Simulation summary

compound  space group  case  theory  remark  net spin moment of the cell [μB]  largest spin moment on one atom [μB]
Bi4V2O11  P-1  Zr(Bi) (site 2 of 2), 1/8 substitution  GGA-PBEsol  -  1  0.220
Ba5Ta4O15  P-3m1  P(O) (site 1 of 3), 1/15 substitution  TASK  doubtful  0.388  0.138
YTl2InBr6  R3  Pb(Tl) (site 2 of 2), 1/6 substitution  r²SCAN  -  1  0.333
CaBi2O4  C2/m  Mg(Bi), 1/8 substitution  r²SCAN  -  1  0.159
cubic perovskite barium zirconium oxide  -  Nb(Zr), 1/8 substitution  optB88-vdW  doubtful  0.332  0.170
scheelite-type LuVO4  I41/a  Ir substituting for V, 1 in 4  GGA-PBEsol  -  2  0.821
SrRu2O6  P-31m  F substituting for O, 1 in 18  r2SCAN+D3(BJ)  -  5  1.594
MgMn2P2O8F2  P-1  neutral Vac(Mn) (site 1 of 2), 30-atom supercell  GGA-PBEsol  -  3  2.480
beta-mercury(II) sulfide  -  Nb(Hg), 1/16 substitution  r2SCAN+D3(BJ)-ATM  doubtful: the moment doesn't fit the electron count, so bands are partly filled on this k-mesh  1.963  1.098
UCu2P2O10  C2/m  Se(O) (site 4 of 4), 1/20 substitution  vdW-DF2  -  0.001  0.603
ζ-diniobium pentoxide  -  Y(Nb), 25% Y-doped  mBEEF  -  2  0.751
Ti3SiO8  Pm  neutral O vacancy (site 4 of 8), 24-atom cell  HLE16  -  2.001  0.873